Simulation summary

Pt2ZrS5Se [P3m1] / PBE+D3(BJ) / density: 6.900 g/cm³ / mean distance to the nearest neighbour: 2.463 Å / lattice constant a: 3.610 Å / lattice constant c: 15.36 Å / mean distance from the Pt site to its 6 nearest neighbours: 2.425 Å